Simulation summary

compound	space group	system	theory	Bader charge of Pt [e]	magnetic moment of Pt [μB]	relaxation volume [Å³]	shortest Pt-N distance [Å]
WN	Pm-3m	Pt incorporated on the W sublattice (PtW)	r2SCAN meta-GGA	0.42	0	-0.2	2.07